{"formula": "amorphous InGaZnO4", "case": "O atom (bonded to 1 In and 3 Ga; 3.09 Å from the defect) at interstitial H (charge -1; as H on metal; nearest metals Ga at 1.6 Å, Zn at 1.8 Å, Zn at 2.9 Å, Ga at 3.1 Å and Zn at 3.5 Å)", "xc": "HSE06 on r2SCAN geometries", "remark": "such values missed their lab check; a learned potential made the glass; usually not the lowest form at this charge; includes a lasting rearrangement of the glass; the sign means little, as η is near 1", "oxygen-17 quadrupolar coupling C_Q [MHz]": -2.72}